- diamond cubic silicon, selenium–fluorine complex (Se(Si)–Fᵢ), charge 0, spin 1/2, about Cs symmetry, nucleus: F with 1 Si at 1.62 Å, part of the defect, 3.13 Å from the atom with the most spin: PBEsol on HSE06 geometries (remark: probably depends on the cell's size; sensitive to the k-mesh) Voronoi atomic spin population ρ 0.015 electrons